Task: estimate the r2SCAN + Landauer transport result for the asymmetric 35.4° grain boundary (1 -4 1)/(-11 -4 5) (Σ27) in fcc Ir (remark: this method missed its lab check; a form of nearly equal energy has another resistance).
Answer: ASR (area-specific resistance) 0.622 fΩ m², 1 − T̄ for electrons incident from the (1 -4 1) grain (T̄ = mean transmission probability) 56.3 %, 1 − T̄ for electrons incident from the (-11 -4 5) grain (T̄ = mean transmission probability) 55.4 % and Landauer conductance per unit area 0.8981 ×10¹⁵ S/m²

Task: estimate the ωB97X-D3(BJ) result for gaseous MoSCl2⁻ (quartet, anion of: dichlorosulfidomolybdenum).
Answer: ZPVE 0.095 eV

Task: estimate the r2SCAN meta-GGA result for a Zn atom (bonded to 4 O at 1.88 to 2.17 Å) in In-Ga-Zn oxide (amorphous, 3:1:2 metal atomic ratio) (defect-free quenched configuration #5) (remark: such values missed their lab check; a learned potential made the glass).
Answer: nuclear quadrupole coupling constant C_Q of ⁶⁷Zn 39.2 MHz and asymmetry parameter η of the electric field gradient tensor 0.35

Task: estimate the PBE0-D3(BJ)//ωB97X-D3(BJ) result for the gas-phase dissociative electron attachment e⁻ + Ta(NMe2)3 → Ta(NMe2)2 + NMe2⁻ (remark: not checked against measurements).
Answer: 0 K thermochemical threshold energy 3.25 eV

Task: estimate the transition-state theory on r2SCAN+rVV10 (no better than guessing on published processes) result for the initial uptake of tetrakis(dimethylamido)titanium after the inhibitor acetic acid (100 Pa; a layer with a one-molecule gap in each cell wherever it stays) on pristine Ru(0001) compared to a-SiO2 with a surface OH density of 4.1 per nm² (at 10 Pa precursor) (remark: this method missed its lab check on sticking probabilities; first steps on ideal surfaces, not a film's selectivity; one patch of a glass that a learned potential made; the slab has a lower form; this approach missed its lab check on selectivity; uptake on Ru(0001) is rough; uptake on SiO2 is rough).
Answer: log10 of the ratio of the uptake rate on Ru(0001) to that on SiO2 at 150 °C -15.8 and log10 of the ratio of the uptake rate on Ru(0001) to that on SiO2 at 250 °C -13.2

Q: What does HSE06 on r2SCAN+rVV10 geometries give for a free-standing (101) slab of polar orthorhombic (Pca21) HfO2 with 6 cation layers (polar c axis, OH⁻ groups added to the positive face and H⁺ ions to the negative face, 1 of each per 36 Å² surface cell) (remark: not checked against measurements)?
A: The γ_surf (mean of both faces, relative to the crystal and free H2O at 0 K) is 1.25 J/m², the relative energy (references: bulk monoclinic P21/c and free H2O, 0 K) is 545.2 meV per cation, the bulk energy of the parent phase with respect to monoclinic P21/c bulk is 72.4 meV per cation and the E_ads per charge pair put on the faces of the bare film by taking up H2O (negative if favourable) is -3.076 eV.

Q: What does r2SCAN meta-GGA give for (B, La)-codoped w-AlN with B on 4.17% and La on 4.17% of cation sites (zero stress, single Al44B2La2N48 SQS, monodomain state) (remark: the same calculation in r2SCAN+rVV10 missed its lab check)?
A: The piezoelectric modulus d33 is 5.5 pm/V, the piezoelectric modulus d31 is -2.2 pm/V, the piezoelectric modulus d15 is -3.3 pm/V and the effective piezoelectric coefficient d33,f of a clamped film along c is 4.17 pm/V.

Q: What does r2SCAN meta-GGA give for N migration by the interstitial mechanism in CuAl2 (I4/mcm) (at the highest saddle for diffusion along [001], N next to 5 Al)?
A: The Bader charge on N is -2.42 e and the N Bader volume is 15.3 Å³.